[scalar-relativistic r2SCAN] free pair of neutral cesium and mercury atoms, unrestricted formalism, lowest electronic state obtained: net number of unpaired spins (1.5 Å apart) = 1, net number of unpaired spins (1.6 Å apart) = 1, net number of unpaired spins (1.8 Å apart) = 1, net number of unpaired spins (2 Å apart) = 1, net number of unpaired spins (2.2 Å apart) = 1, net number of unpaired spins (2.4 Å apart) = 1
[scalar-relativistic r2SCAN] free pair of neutral sodium and strontium atoms, unrestricted formalism, lowest electronic state obtained: net number of unpaired spins (0.2 Å apart) = 1, net number of unpaired spins (0.25 Å apart) = 1, net number of unpaired spins (0.3 Å apart) = 1, net number of unpaired spins (0.35 Å apart) = 1, net number of unpaired spins (0.4 Å apart) = 1, net number of unpaired spins (0.45 Å apart) = 1